Simulation summary

- Al2AsSb in R3m, (11-20) facet, d_slab = 10.6 Å: DFT-PBEsol conduction band minimum below the vacuum level 4.50 eV
- ScGeBi3Te7 in P3m1, neutral vacancy on the Te sublattice (site 7 of 7), calculated in a cell of 36 atoms: rev-vdW-DF2 (remark: doubtful) M_tot per cell 0.449 μB, largest local magnetic moment (spin contribution) 0.067 μB
- Ni3Sn-type CdMg3: revPBE+D3(BJ) D(E) averaged from about 0.2 eV below to about 0.2 eV above EF 0.270 states/eV per atom
- MoTaZr in Cmmm, (010) facet, d_slab = 13.9 Å: WC D(E) averaged from about 0.2 eV below to about 0.2 eV above EF 1.292 states/eV per atom
- ZnCd2SeTe2 in Imm2, (010) facet, d_slab = 10.9 Å: DFT (LDA) mean distance to the closest neighbouring atom 2.591 Å, film thickness (nucleus to nucleus) 9.326 Å, minimum interatomic distance 2.432 Å
- Ni4Co in C2/m: EAM (force field) (remark: without LO-TO splitting) highest optical phonon frequency at Γ 303 1/cm
- NiPdSi2 in P2_1/m: DFT (r2SCAN) D(E) averaged from about 0.4 eV below to about 0.4 eV above EF 0.304 states/eV per atom
- SnPb4MgS6 in P2/m, (110) facet, d_slab = 10.8 Å: DFT-PBE calculated minimum direct energy gap 0.668 eV
- Sn2CuAu in P-3m1: DFT-PBE V/N 21.5 Å3/atom
- ZrBaPI in R3m: DFT-PBEsol V/N 28.1 Å3/atom
- NbYO4 in P2/c: DFT-PBEsol (remark: doubtful) electron effective mass 1.79 mₑ
- GaInS2, freestanding sheet: r²SCAN+D4 calculated width of the largest electronic gap close to EF 2.336 eV, calculated occupied-unoccupied gap 2.336 eV